crystal  space group  theory  result
Pt3Ba2O8  R-3m, #166  r2SCAN meta-GGA  principal component of the electric field gradient at the barium site -25.6 ×10²¹ V/m²; asymmetry parameter of the electric field gradient at Ba 0.00; magnitude of C_Q(Ba) 146 MHz; highest ν_NQR(Ba) 73.1 MHz
C22H10O4  P-1  HSE06 hybrid DFT  calculated minimum vertical gap between the valence and conduction bands 2.67 eV; calculated fundamental gap including spin–orbit effects 2.67 eV